Calculated properties

Formula, Symmetry, Functional, "Estimated E_em(Eu²⁺, 5d → 4f) [eV]"
BaSrHfSnO6, F-43m, "an estimate of Eu²⁺'s light (r2SCAN+U ΔSCF and a learned potential's force constants, scaled to measurement)", 3.44
Sr-åkermanite (Sr2MgSi2O7), P-421m, "an estimate of Eu²⁺'s light (r2SCAN+U ΔSCF and a learned potential's force constants, scaled to measurement)", 2.50